{"compound": "SiO2 on (1-100) GaN", "system": "Ga atom (bonded to 3 N at 1.85 to 1.88 Å; 2.4 Å from the defect's centre; 4.6 Å into the GaN from the interface) (the higher in binding energy of 2 such) at an N vacancy (charge +3; 3.4 Å into the GaN from the interface) in a stack", "method": "HSE06 hybrid DFT", "remark": "one small model of the interface", "net charge on Ga from ground-state IAO population analysis [e]": 0.89}